S replacing N (site 3 of 4) in trigonal Ga<sub>3</sub>AlN<sub>4</sub> in P3m1 (1/16 substitution) was studied in GGA-PBEsol (remark: doubtful: it includes the strain energy of another functional's geometry), where its ΔE<sub>sub</sub> equals 2.62 eV.
In replacing Sn in trigonal ZrSnSe<sub>3</sub>Te in P3m1 (1/4 substitution) was studied in SevenNet-l3i5 (machine-learned potential) (remark: doubtful: it includes the strain energy of another functional's geometry), where its ΔE<sub>sub</sub> equals 0.07 eV.
Si replacing Ga in zinc-blende gallium mononitride (1/16 substitution) was studied in GGA-PBEsol, where its ΔE<sub>sub</sub> equals 0.01 eV.
Within r²SCAN, Br replacing Te in a sheet of MoSTe (1/12 substitution) (remark: doubtful: it includes the strain energy of another functional's geometry) is found to have a ΔE<sub>sub</sub> of 0.58 eV.
Within r2SCAN+rVV10, Nb replacing Mo in hexagonal WMo<sub>2</sub>C<sub>3</sub> in P-6m2 (1/8 substitution) (remark: doubtful: it includes the strain energy of another functional's geometry) is found to have a ΔE<sub>sub</sub> of 0.10 eV.
Within PW91, B replacing Si (next to 3 Si and 1 Sn) in trigonal Si<sub>3</sub>Ge<sub>2</sub>Sn in P3m1 (1/12 substitution) (remark: doubtful: it includes the strain energy of another functional's geometry) is found to have a ΔE<sub>sub</sub> of 0.75 eV.
Zn substituting for Cu in CuTi2S4 in I41/amd (1 in 4) was studied in GGA-PBE, where its ΔE<sub>sub</sub> equals -0.30 eV.
Within GGA-PBEsol, I substituting for Te (next to 1 Te) in BaThTe4 in C2/m (1 in 24) (remark: doubtful) is found to have a ΔE<sub>sub</sub> of -0.42 eV.
Bi replacing Ti (site 3 of 3) in trigonal TiSiC<sub>2</sub> in P3m1 (1/9 substitution) was studied in GGA-PBEsol, where its ΔE<sub>sub</sub> equals 3.95 eV.
Hf replacing Ta in cubic TaNbCo<sub>4</sub> in F-43m (1/4 substitution) was studied in DFT-LDA (remark: doubtful: it includes the strain energy of another functional's geometry), where its ΔE<sub>sub</sub> equals -0.45 eV.
Within PET-OMAD-S (machine-learned potential), Al substituting for Sn in Cd2SnS2Se in I4mm (1 in 5) is found to have a ΔE<sub>sub</sub> of -1.09 eV.
Within DFT-LDA, Sb replacing Si in cubic Co<sub>3</sub>NiSi<sub>8</sub> in Pm-3m (1/16 substitution) is found to have a ΔE<sub>sub</sub> of 1.80 eV.
Within GGA-PBEsol, In replacing Si in rhombohedral Ge<sub>3</sub>Si<sub>3</sub>N<sub>8</sub> in R3 (1/6 substitution) (remark: doubtful) is found to have a ΔE<sub>sub</sub> of 4.23 eV.
P replacing Se in hexagonal MoSeTe in P-6m2 (1/8 substitution) was studied in MACE-MPA-0+D3(BJ) (machine-learned potential), where its ΔE<sub>sub</sub> equals 1.17 eV.
Sn replacing W (site 1 of 2) in hexagonal WN (tungsten mononitride) in P6<sub>3</sub>/mmc (1/16 substitution) was studied in GGA-PBEsol (remark: doubtful), where its ΔE<sub>sub</sub> equals 3.94 eV.
Mg substituting for Sc in YScIn2N4 in R-3m (1 in 4) was studied in optB88-vdW (remark: doubtful: it includes the strain energy of another functional's geometry), where its ΔE<sub>sub</sub> equals 3.31 eV.